With DFT-PBEsol, we obtain for TiNb₂Si₆ [C222, #21] a density ρ of 5.228 g/cm3, a mean nearest-neighbour distance of 2.558 Å, a length of lattice vector a of 4.734 Å, a b lattice parameter of 8.227 Å, a cell parameter along the c axis of 6.560 Å and an average Nb-site bond length (10 nearest neighbors) of 2.685 Å.
Calculations on Zr₄Sn₂CN [P3̄m1, #164] with DFT-PBEsol yield a density ρ of 7.583 g/cm3, a mean nearest-neighbour distance of 2.471 Å, a length of lattice vector a of 3.304 Å, a cell parameter along the c axis of 14.55 Å and an average Zr-site bond length (3 nearest neighbors) of 2.277 Å.